Calculated properties

- Y2NiIr3 [R-3m]: r2SCAN density 13.16 g/cm³, energy above competing phases -13 meV/atom, cohesive energy 6.50 eV/atom, states at Fermi level 0.65 per eV per atom
- CsCdInF₆ [Imma, orthorhombic]: r2SCAN volume 19.3 Å³ per atom